Computed values

crystal  space group  case  method  remark  result
cubic sodium selenide (111) on top of cubic cadmium sulfide (111)B, lattice match 3  -  -  r²SCAN+rVV10 with HSE06 band edges  -  band offset VBM(Na$_{2}$Se) − VBM(CdS) 0.0920 eV; band offset CBM(Na$_{2}$Se) − CBM(CdS) 0.929 eV
trigonal magnesium iodide (0001) on top of orthorhombic Sr$_{2}$PdO$_{3}$(001)  -  -  r²SCAN+rVV10 with HSE06 band edges  -  band offset VBM(MgI$_{2}$) − VBM(Sr$_{2}$PdO$_{3}$) -2.67 eV; band offset CBM(MgI$_{2}$) − CBM(Sr$_{2}$PdO$_{3}$) -0.564 eV
tetragonal lead fluorobromide (001) on top of cubic lead sulfide (100)  -  -  r²SCAN+rVV10 with HSE06 band edges  -  band offset VBM(PbBrF) − VBM(PbS) -3.42 eV; band offset CBM(PbBrF) − CBM(PbS) -0.599 eV
InSeS  #14  -  r²SCAN+rVV10  -  cell volume per atom 25.8 Å3/atom
BePt gate on amorphous alumina  -  -  r²SCAN with HSE06 band edges  a learned potential made the glass; doubtful  barrier height Φ$_{Bp}$ 3.94 eV
Nd$_{2}$PtSi$_{3}$  #69  -  DFT (PBEsol)  -  bulk modulus B$_{0}$ 113 GPa
hexagonal titanium(0001) on tetragonal CdZnTe$_{2}$(100) [zincblende (110)]  -  -  r²SCAN+rVV10  this method failed a lab check: work of separation  W$_{sep}$ 2.23 J m-2
Fe$_{6}$Si$_{2}$H  #225  -  DFT (r2SCAN)  -  cell volume per atom 10.6 Å3/atom
cubic gold(111) on orthorhombic zirconium disilicide (001), lattice match 3  -  -  r²SCAN+rVV10  -  W$_{sep}$ 2.55 J m-2; minimum atom–atom distance between film and substrate 2.37 Å; contact potential difference Φ(Au) − Φ(ZrSi$_{2}$) 0.848 eV
Cr(110) on LaScO3(100) (orthorhombic perovskite structure)  -  -  r²SCAN+rVV10 with HSE06 band edges  -  barrier height Φ$_{Bn}$ 1.46 eV
cubic rubidium calcium fluoride (100) on top of tetragonal Ca$_{4}$P$_{2}$O(001)  -  -  r²SCAN+rVV10 with HSE06 band edges  -  band offset VBM(RbCaF$_{3}$) − VBM(Ca$_{4}$P$_{2}$O) -6.09 eV; band offset CBM(RbCaF$_{3}$) − CBM(Ca$_{4}$P$_{2}$O) 0.590 eV
monolayer zirconium disulfide stacked on monolayer PtTeSe  -  -  r²SCAN+rVV10 with HSE06 band edges  this method failed a lab check: barrier for holes  band offset VBM(PtTeSe) − VBM(ZrS$_{2}$) 1.27 eV
NdPtAl  #62  -  DFT (r2SCAN)  -  calculated density 9.71 g cm⁻³; decomposition energy ΔE$_{d}$ (compound minus competing phases) -40 meV per atom; Fermi-level density of states 0.58 per eV per atom
Cd$_{3}$Zn$_{13}$O$_{2}$S$_{14}$  #115  -  derived from HSE06 and from an estimate of the branch point (r²SCAN)  -  shifted charge neutrality level (CNL) relative to the CBM 0.34 eV
P63mc BeO(11-20) on I41/a CaZnF4(101)  -  -  r²SCAN+rVV10  -  W$_{sep}$ 1.06 J m-2; minimum atom–atom distance between film and substrate 1.63 Å; potential step due to the interface dipole 0.880 eV
F-43m BP(110) on Fd-3m Si(110), fit 2  -  -  r²SCAN+rVV10 with HSE06 band edges  -  band offset VBM(BP) − VBM(Si) -0.586 eV; band offset CBM(BP) − CBM(Si) 0.249 eV
Fm-3m MgS(100) on R-3m NaInS2(10-14)  -  -  r²SCAN+rVV10 with HSE06 band edges  -  band offset VBM(MgS) − VBM(NaInS$_{2}$) 0.357 eV; band offset CBM(MgS) − CBM(NaInS$_{2}$) 1.39 eV
P-4m2 AlInAs2(100) [zincblende (110)] on P42/mnm FeGa3(001)  -  -  r²SCAN+rVV10  -  W$_{sep}$ 1.62 J m-2; minimum atom–atom distance between film and substrate 2.42 Å; potential step due to the interface dipole 0.430 eV
Fm-3m NaCl(100) on P41212 MgAs4(100), fit 3  -  -  r²SCAN+rVV10 with HSE06 band edges  -  band offset VBM(NaCl) − VBM(MgAs$_{4}$) -2.95 eV; band offset CBM(NaCl) − CBM(MgAs$_{4}$) 2.33 eV
cubic lithium(100) on cubic zirconium carbide (100)  -  -  r²SCAN+rVV10  -  W$_{sep}$ 1.61 J m-2; minimum atom–atom distance between film and substrate 2.06 Å; contact potential difference Φ(Li) − Φ(ZrC) -1.08 eV
tetragonal indium(101) on cubic potassium telluride (110), lattice match 2  -  -  r²SCAN+rVV10  -  minimum atom–atom distance between film and substrate 3.03 Å; potential step due to the interface dipole 1.22 eV
Hf$_{2}$Ti$_{2}$C$_{3}$N  #160  -  DFT (r2SCAN)  -  bulk modulus B$_{0}$ 256 GPa
cubic diiridium phosphide (100) on cubic magnesium oxide (100)  -  -  r²SCAN+rVV10  this method failed a lab check: work of separation  W$_{sep}$ 1.17 J m-2
rutile GeO2  P42/mnm  partner: Ag(001)  r²SCAN+rVV10  -  adhesion energy per unit area on Ag(001) calculated with r2SCAN+rVV10 0.73 J m-2; wetting ratio with the silver (001) surface calculated using r2SCAN with the rVV10 van der Waals correction 0.29; Ag(001) interface energy σ$_{int}$ from r2SCAN+rVV10 2.01 J m-2